a-SiO2 (1 OH per 6 Si, Si36O75H6 supercell), one NO molecule, at one cell's lowest site, centred 3.14 Å from the nearest atom of the undisturbed glass, closest contact N to H 2.10 Å; PBE0-D3(BJ) on r2SCAN+rVV10 geometries (remark: not checked against measurements; the glass is a bond-switching model; the search can miss sites where the gas takes an electron or reacts); E(host + dissolved gas) − E(host) − E(free gas) -0.32 eV